DFT results

- stibnite antimony(III) sulfide in #62, zinc interstitial (Znᵢ): r²SCAN+rVV10 distance from the Zn atom to its nearest neighbour, S (charge +2) 2.30 Å, distance from the Zn atom to its nearest neighbour, S (charge 0) 2.27 Å